DFT results

- lead zirconate titanate 50/50 in Pmm2, -1% biaxial strain in the (001) plane: DFT-LDA calculated bandgap energy 2.21 eV
- MgGd2Ge2 in P4/mbm, +1% biaxial strain in the (100) plane: DFT (PBEsol) calculated bandgap energy 0.00 eV
- Pb3S2Se in P-3m1: r2SCAN meta-GGA calculated bandgap energy 0.53 eV
- ZnCdSn2O6 in R3: LAK calculated bandgap energy 1.91 eV
- Hg3Te2S in P-3m1: r2SCAN meta-GGA calculated bandgap energy 0.00 eV
- SrHfP2 in R-3m, at 0.5 GPa: DFT-LDA calculated bandgap energy 0.00 eV
- LaBi2AlO6 in R3: DFT-LDA calculated bandgap energy 2.73 eV
- Al4Te2SeS in P3m1, +1.5% biaxial strain in the (0001) plane: B3PW91 calculated bandgap energy 1.88 eV